When a bilayer of BiTeCl (Te-Bi-Cl from the bottom) sliding from AbC AcB to AbC BaC stacking (registry given bottom first, anions in caps) is calculated with r²SCAN+rVV10 (remark: not checked against measurements), the magnitude of the electrostatic potential step across a lone BiTeCl layer on this lattice is 0.980 V, the change in the electrostatic potential step (vacuum above minus below) is 53.2 mV, the switchable 2D polarization (half the magnitude of the change in the vertical dipole per area) is 0.236 pC/m, the interlayer binding energy (in AbC BaC stacking) is 13.08 meV/Å², the sliding barrier (out of AbC BaC stacking) is 25.60 meV per unit cell and the sliding barrier per area (out of AbC BaC stacking) is 1.639 meV/Å².